Calculated properties

delafossite AgAlO2 (R-3m), gap: HSE06, wavelength: 532, thickness: 500; r²SCAN with independent particles and HSE06's gap, at 532 nm; refractive index n at 532 nm (below the direct band gap): 2.34; birefringence at 532 nm (if below the direct band gap): 0.130
KOCN (R-3m), gap: HSE06, wavelength: 532, thickness: 500; r²SCAN with independent particles and HSE06's gap, at 532 nm; refractive index n at 532 nm (below the direct band gap): 1.50; birefringence at 532 nm (if below the direct band gap): 0.346